First-principles data

LDA run on HfNW (P31m), oxygen substituting for nitrogen (O_N) (site 2 of 2), 1 in every 9 substituted finished: density of states within about 0.4 eV of the Fermi energy = 0.336 states/eV per atom
PBE run on VSi2 (P3112), Zn substituting for Si, 1 in 18 finished: density of states within about 0.4 eV of the Fermi energy = 0.462 states/eV per atom
PBE run on LaPd2Sb2 (P4/nmm), strontium substituting for lanthanum (Sr_La), 1 in every 6 substituted finished: density of states within about 0.4 eV of the Fermi energy = 0.391 states/eV per atom
PBEsol run on AgN4Sc2Ti (P-6m2) finished: density of states within about 0.4 eV of the Fermi energy = 0.212 states/eV per atom
PBE run on Ga2PSb (R3m) finished: density of states within about 0.4 eV of the Fermi energy = 0.061 states/eV per atom
PBE run on BiGa2Sb (R3m), neutral missing gallium atom (V_Ga) (next to 1 Bi and 3 Sb), periodic cell with 28 atoms finished: density of states within about 0.4 eV of the Fermi energy = 0.316 states/eV per atom
AM05 run on Hf2N5Ti2Zr (C2/m) finished: density of states within about 0.4 eV of the Fermi energy = 0.392 states/eV per atom
PBE run on C2Mo3P (R32) finished: density of states within about 0.4 eV of the Fermi energy = 0.295 states/eV per atom